crystal & symmetry & functional & density-of-states mass of the electrons [mₑ] & electron mass in the lightest direction [mₑ] & electron mass in the heaviest direction [mₑ] & electrons' distance to the next band at their edge [eV] & density-of-states mass of the holes [mₑ] & hole mass in the lightest direction [mₑ] \\
\hline
GaAsO4 & I-4 & r2SCAN & 0.51 & 0.48 & 0.53 & 4.45 & 14.58 & 7.22 \\